Computed values

| Compound | Symmetry | System | Theory | Remark | Result |
|---|---|---|---|---|---|
| Rh2CoV | P4/mmm | - | r2SCAN | - | Curie Weiss temperature -138 K; spin wave stiffness 1150 meV Å²; exchange stiffness 14 pJ/m |
| ZnGeAs2 | P-4m2 | n-type conduction | HSE06+SOC | - | Seebeck coefficient at 300 K (doping 1e+18 per cm³) -238 μV/K; Seebeck coefficient at 300 K (doping 1e+19 per cm³) -135 μV/K; Seebeck coefficient at 300 K (doping 1e+20 per cm³) -40 μV/K |
| MoAgBrCl6 | P1 | - | r2SCAN+rVV10 shifted to the HSE06 gap | - | refractive index at 589 nm 1.78 |
| AuPdNb2 | P4/mmm | - | r2SCAN | - | field gradient Vzz (Au) -11.0 ×10²¹ V/m²; field gradient's asymmetry (Au) 0.00; quadrupole coupling size (Au) 146 MHz; highest NQR line (Au) 72.8 MHz |
| IrNi | Pmma | - | r2SCAN | - | quadrupole coupling size (Ir) 134 MHz; highest NQR line (Ir) 67.4 MHz |
| BaCr3(BO3)4 | R32 | - | HSE06 | - | sizes of the largest moments within atomic spheres (Cr) 2.47 μB |
| LiRb5O2Te | P4/mmm | F_O, at the defect's most favorable μ limit | r2SCAN+rVV10 with HSE06 band edges | further charges may be stable | formation energy with Fermi level at valence band top (charge +1) -0.99 eV; formation energy with Fermi level at valence band top (charge 0) 0.86 eV |
| Co2Sc2Si | C2/c | - | r2SCAN | - | magnon bandwidth 469 meV; fastest magnon speed 61 km/s |